First-principles data

Compound  Symmetry  System  Method  Remark  Result
Fm-3m PbS(110) on F-43m CdS(110), fit 2  -  -  r²SCAN+rVV10  -  work of separation 0.900 J/m^2; shortest distance across the interface 2.57 Å; interface dipole Δ -0.706 eV
hexagonal Ta3Re3Si2B  P-62m, No. 189  -  r2SCAN  -  total magnetic moment per atom 0.0 Bohr magnetons per atom
TiSi2 (010) [Cmcm]/Na2Te (111)  -  -  r²SCAN+rVV10  this method failed a lab check: work of separation  work of separation 0.564 J/m^2
RbMnF3 (110)/As2Se3 (010)  -  -  r²SCAN+rVV10  -  work of separation 0.404 J/m^2; shortest distance across the interface 2.86 Å; interface dipole Δ 0.362 eV
trigonal SiO2 (10-10)/FeSe2 (010)  -  -  r²SCAN+rVV10  -  work of separation 1.76 J/m^2; shortest distance across the interface 1.95 Å; interface dipole Δ 2.30 eV
η-Ti3N2  -  -  rev-vdW-DF2  -  ρ 5.14 g cm⁻³; decomposition energy ΔEd (compound minus competing phases) 25 meV atom⁻¹; density of states at the Fermi level 0.44 per eV per atom
Im-3m Ta(100) on Fm-3m CaO(100)  -  -  r²SCAN+rVV10 with HSE06 band edges  this method failed a lab check: a barrier's change between two metals on one substrate  φBn 0.603 eV; φBp 4.71 eV
NaCl (100)/Ba2MgWO6 (100)  -  -  r²SCAN+rVV10 with HSE06 band edges  -  ΔEv (NaCl relative to Ba2MgWO6) 0.00820 eV; ΔEc (NaCl relative to Ba2MgWO6) 2.40 eV
hexagonal ThTa3Ni2(10-10) surface  P6/mmm, No. 191  spin-restricted  r2SCAN  -  surface energy per unit area 2.0 J/m^2
CaGeN2  I-42d  partner: Ag(111), face: (0 0 1)  a learned potential, on a structure that it relaxed and DFT didn't  -  work of adhesion to Ag(111) from a machine-learning potential (structure relaxed with the potential, not with DFT) 1.14 J/m^2; MLIP wetting ratio with Ag(111) (MLIP-relaxed structure, no DFT relaxation) 0.47; specific interfacial energy with the (111) face of silver from an ML force field (geometry optimised by the force field rather than DFT) 2.11 J/m^2
Fm-3m NaF(100) on F-43m ZnSe(110)  -  -  r²SCAN+rVV10  -  work of separation 0.231 J/m^2; shortest distance across the interface 2.06 Å; interface dipole Δ -1.99 eV
R-3m PdCoO2(0001) on Im-3m Na(111), fit 4  -  -  r²SCAN+rVV10  -  work of separation 3.68 J/m^2; shortest distance across the interface 2.13 Å; interfacial contact potential 5.23 eV